PBEsol predicts that the band of the Si-O stretch of OH bonded to Si (mixed with the motion of the slab's own bonds; the lower in wavenumber of 2 such; 2 modes per cell) at the reacting site after the step O-H* + SiMe3(OMe) → O-SiMe2(OMe)* + CH4 on α-cristobalite SiO2(101) with 4.9 single silanols per nm² (1.6 nm² cell) (remark: not checked against measurements; the product may have lower forms; rough, from few k-points) has an in-plane IR intensity per cell (x + y) of 130 km/mol.